- the reaction HCOOH* → HCOO* + H* on Ir(111) precovered with 2.5 Me-amd per nm², 1.61 nm² cell, Me-amd: N,N'-dimethylacetamidinate: optB88-vdW//rev-vdW-DF2 (remark: the same calculation in rev-vdW-DF2 missed its lab check on clean surfaces' barriers; the barrier may be too high, as the path starts above the reactants' lowest state; any barrier to entering the layer is left out) apparent activation barrier, referenced to the gas-phase reactant -0.54 eV
- reaction Rh(acac)(cod)* → Rh(cyclo[CH2CH2CHCHCH2CHCHCH])(acac)* + H* on Rh(211) precovered with 11.2 B per nm², 1.78 nm² cell, acac: acetylacetonate, cod: 1,5-cyclooctadiene: RPBE//rev-vdW-DF2 (remark: the barrier may be far too high, as the path may not begin at the reactant's lowest pose) apparent activation barrier, referenced to the gas-phase reactant 1.60 eV
- reaction MoH2Cp2* → MoH2(cyclo[CCHCHCHCH])(Cp)* + H* on Mo(110) precovered with 11.4 O per nm², 1.75 nm² cell: RPBE//rev-vdW-DF2 (remark: the layer has a lower arrangement that the search missed; the barrier may be far too high, as the path may not begin at the reactant's lowest pose) apparent activation barrier, referenced to the gas-phase reactant 1.07 eV
- CH3CH2I* → CH2CH2I* + H* on Ru(0001) with 1.9 chd per nm², 1.59 nm² cell, chd: 1,3-cyclohexadiene: r2SCAN+rVV10//rev-vdW-DF2 (remark: the same calculation in rev-vdW-DF2 missed its lab check on clean surfaces' barriers; any barrier to entering the layer is left out; only an estimate, as no saddle converged; a reactant or product has no intact minimum; further bonds break past the saddle) apparent activation barrier, referenced to the gas-phase reactant -0.35 eV
- elementary step RuF5* → RuF4* + F* on the Al-terminated (100) surface of RuAl at a preadsorbed Al coverage of 14.9 nm⁻², 1.07 nm² cell: rev-vdW-DF2 (remark: this method missed its lab check on clean surfaces' barriers; the surface itself rearranges; the layer is metastable; further bonds break past the saddle) apparent activation barrier, referenced to the gas-phase reactant -7.38 eV, change in apparent activation energy relative to the clean surface, both measured from the gas phase 0.89 eV
- Al(CH3)3* → Al(CH3)2* + CH3* over NiAl(110) terminated by Al and Ni, PF3 precoverage 2.1 nm⁻², 0.94 nm² cell: RPBE//rev-vdW-DF2 apparent activation barrier, referenced to the gas-phase reactant 0.62 eV, change in apparent activation energy relative to the clean surface, both measured from the gas phase 0.38 eV